Calculated properties

When monoclinic SrLa2P2Cl2 (space group No. 9) (-1% biaxial strain parallel to (001)) is calculated with PET-MAD-S 1.6 (machine-learned potential), the atomic volume is 26.5 Å3/atom.
When Ca2GdBiO6 (space group Fm-3m) is calculated with PBE+U, the magnetization M is 0.70 Bohr magnetons per atom.